DFT results

PET-OMat-S (machine-learned potential) run on Ba₂HgAs₂ (Cmc2₁), ε_biax = -2.4% in the (001) plane finished: volume per atom = 33.1 A^3/atom
MN15 run on NbZrTi₂O₈ (P422) finished: magnetic moment = 0.08 Bohr magnetons per atom
DFT (r2SCAN) run on CoNiAgCu (Pmm2), uniaxial [001] strain of -1% finished: electronic density of states near the Fermi level (within about 0.2 eV) = 0.654 states/eV per atom, average vF = 3.914 10⁵ m/s, DOS spin polarization near EF = -58.38 %, maximum atom-resolved spin moment = 2.087 μ_B, μ_orb of the most magnetic element = 0.095 μ_B, energy relative to the unstrained structure = 0.598 meV/atom
r2SCAN+D3(BJ)-ATM run on TiRhPtCu (Pmmm) finished: E_f = -0.72 eV per atom
WC run on Sn₂Ge₂SeSTe₂ (Pm), at a pressure of 1 GPa finished: calculated band gap = 0.27 eV
MACE-MPA-0 (machine-learned potential) run on CsK4LiBi2 (P3m1) finished: E_f = -0.32 eV per atom
hybrid DFT (HSE06) run on RuCuAl₄ (C2/m) finished: calculated band gap = 0.00 eV
DFT (r2SCAN) run on A15 Cr3Rh (Pm-3n), -0.5% biaxial strain in the (001) plane finished: mass density = 8.930 g/cm³, mean NN distance = 2.352 Å, shortest Rh–X distance (X in the first shell) = 2.558 Å, maximum distance from Rh to its first-shell neighbors = 2.570 Å, out-of-plane strain normal to (001) = 0.364 %
DFT (r2SCAN) run on Sr₂PbS₃ (Immm) finished: hole eff. mass (directional harmonic avg.) = 0.471 m₀
r2SCAN+D4 run on C8H5ClP4 (P-1) finished: E_f = 0.17 eV per atom
DFT (r2SCAN) run on Fe₃Au₂ (P4/mmm), keeping the Fe₃Ni₂ lattice finished: magnetic moment = 1.67 Bohr magnetons per atom
DFT (LDA) run on Ti (Pm3̄n) finished: magnetic moment = 0.00 Bohr magnetons per atom
DFT-PBEsol run on N-Nb2O5 (C2/m), +2% biaxial strain in the (001) plane, other dimensions held finished: average electron effective mass = 0.73 m₀ [experiment: unstrained Nb2O5 (phase not stated): electron mass 3 m_e (density-of-states)]
DFT (r2SCAN) run on BaIr₂Tl₅ (Immm) finished: electronic density of states near the Fermi level (within about 0.2 eV) = 0.466 states/eV per atom
DFT-PBEsol run on FeCo₅Li₂ (I4/mmm), keeping the FeCo₅Zn₂ lattice finished: magnetic moment = 1.25 Bohr magnetons per atom
MACE-MPA-0 (machine-learned potential) run on PdCo₂Sn₄ (C2/m), ε_biax = +1.6% in the (100) plane finished: energy relative to the unstrained structure = 5.234 meV/atom, average of the two in-plane principal stresses (tension taken as positive) = 2.719 GPa
DFT-PBEsol run on Mg₂Mn₂S₃Te (R3m), keeping the Mg₂Hg₂S₃Te lattice finished: maximum atom-resolved spin moment = 4.379 μ_B
HSE12s run on C₁₅H₇Cl₂N₄O₂ (P2₁/c), at a pressure of 2 GPa finished: average electron effective mass = 0.70 m₀
DFT (r2SCAN) run on TlRhSe2 (R-3m) finished: volume per atom = 22.9 A^3/atom
DFT (r2SCAN) run on SnMgO₂ (P2₁/m), keeping the SnCdO₂ lattice finished: average electron effective mass = 0.67 m₀
SevenNet-l3i5 (machine-learned potential) run on PdFe4 (C2/m) finished: bulk modulus B0 = 184 GPa
DFT-PBEsol run on InYS₂ (Cmme) finished: E_f = -1.26 eV per atom
revTPSS run on Cd₂SnO₃ (P3̄m1) finished: electronic density of states near the Fermi level (within about 0.2 eV) = 0.138 states/eV per atom
DFT-PBEsol run on Pb₂CdSnTe₄ (Imma), Imma-ordered, unlike-pair fraction 46% finished: E_f = -0.32 eV per atom
DFT (r2SCAN) run on TlNiGaF₆ (P312) (remark: doubtful: two programs disagree under PBEsol) finished: mean NN distance = 2.017 Å
DFT-PBEsol run on Na₂HgSnSSe₃ (Cm) finished: mean Na-site bond distance (CN = 4) = 2.944 Å
hybrid DFT (HSE06) run on In₅AlGa₂PAs₇ (Pm), ε_biax = -1.5% in the (100) plane finished: volume per atom = 25.4 A^3/atom
MACE-MPA-0 (machine-learned potential) run on Ba6Bi3N2 (I4/mmm) finished: lowest optical-branch frequency at the BZ center (negative for an imaginary mode) = 22.47 1/cm
DD-r2SCANH run on InGaAl5N7 (R3m) finished: calculated band gap = 3.31 eV
DFT (r2SCAN) run on LaNi7O12 (Im-3) finished: lattice parameter along the a axis = 7.209 Å, mass density = 6.574 g/cm³, mean NN distance = 1.911 Å, shortest La–X distance (X in the first shell) = 2.599 Å, maximum distance from La to its first-shell neighbors = 2.599 Å
BEEF-vdW run on Co₂AlGe (Fm3̄m) finished: calculated band gap = 0.00 eV
DFT (r2SCAN) run on UPdGa (P6̄2m) finished: electronic density of states near the Fermi level (within about 0.2 eV) = 1.157 states/eV per atom, DOS spin polarization near EF = 53.97 %, maximum atom-resolved spin moment = 2.351 μ_B